According to DFT (r2SCAN), Cs2GeCl2F2 [Fmm2, No. 42] has an electronic permittivity by r2SCAN of 2.72. At the DFT (r2SCAN) level, CuBS2 [Pna2_1, No. 33] shows an electronic permittivity by r2SCAN of 7.73.